Simulation summary

| Crystal | Space group | System | Method | Remark | Result |
|---|---|---|---|---|---|
| monoclinic Ce2Pt6Ga | C2/m | - | DFT (r2SCAN) | - | ΔHf -1.02 eV per atom |
| orthorhombic LiCa2AlSi2 | Pmc2_1 | - | DFT (r2SCAN) | - | shear modulus 44 GPa; Young's modulus 104 GPa |
| rhombohedral CsTa3O6 | R-3 | (0001) slab | r2SCAN+rVV10 | - | ionization potential (IP) 1.87 eV |
| LaSeF | P63/mmc | (10-10) surface | DFT (r2SCAN) | - | ionization potential (IP) 5.24 eV |
| MnGeN2 | Pna21 | - | hybrid DFT (HSE06) | - | magnetic moment 0.00 μ_B/atom |
| InAlS2 | C2/c | - | hybrid DFT (HSE06) | - | calculated direct gap Eg^dir 2.35 eV; calculated band gap including spin-orbit coupling 2.28 eV; crystallographic density Dx 3.29 g/cm3; decomposition energy ΔEd (compound minus competing phases) 49 meV/atom |
| orthorhombic BaRh2P4 | Fddd | - | DFT (r2SCAN) | - | magnetic moment 0.00 μ_B/atom |
| Zn15Hf16OsO48 | P1 | (110) surface | DFT (r2SCAN) | may be polar | surface energy 1.65 J/m^2 |
| hexagonal YPt2Sn | P6_3/mmc | - | DFT (r2SCAN) | - | magnetic moment 0.00 μ_B/atom |
| triclinic InMo2O4 | P-1 | - | DFT (r2SCAN) | - | ΔHf -1.74 eV per atom |
| triclinic Na2Ti4O9 | P-1 | - | r2SCAN+rVV10 | - | shear modulus 46 GPa; Young's modulus 120 GPa |
| Sr4RuO6 | R-3c | - | DFT (r2SCAN) | - | crystallographic density Dx 5.59 g/cm3; decomposition energy ΔEd (compound minus competing phases) -2 meV/atom; cohesion energy 5.36 eV per atom |
| Chevrel-phase CuMo3S4 | P-1 | - | DFT (r2SCAN) | - | ΔHf -0.71 eV per atom |
| monoclinic Li12Mg3Hf2Zr7N18 | Cm | (11-3) slab | DFT (r2SCAN) | - | surface energy 1.71 J/m^2 |
| monoclinic Nd3CuO6 | P2/m | - | DFT (r2SCAN) | - | K0 139 GPa |
| rhombohedral AlVO4 | R-3 | - | DFT (r2SCAN) | - | ΔHf -2.75 eV per atom |